With DFT (LDA), we obtain for monoclinic Mo2Se3Te3W (space group Cm, #8) (remark: doubtful) an average electron effective mass of 0.56 m₀.

As measured, bulk ZnS (zinc blende, F-43m) has a band gap of 3.68 eV (direct, bulk). Calculations on the (110) surface of zinc-blende ZnS (space group F-43m) (15.4 Å film) with HSE06@PBE yield a theoretical minimum direct energy gap of 3.344 eV.

Calculations on trigonal CGe2Si3 (11-20) (space group P3m1, #156) (3.6 Å film) with DFT-PBEsol yield an average nearest-neighbour interatomic distance of 2.084 angstrom, a geometric slab thickness excluding atomic radii of 2.805 angstrom and a separation of the closest pair of atoms of 1.806 angstrom.

When TaSnS2 (P63/mmc) is measured, a = 3.28 Å (powder, X-ray diffraction). Calculations on hexagonal tantalum tin sulfide TaSnS2 (space group P63/mmc, #194) with DFT-PBEsol yield an a-axis length of 3.287 angstrom and a cell parameter along the c axis of 17.42 angstrom.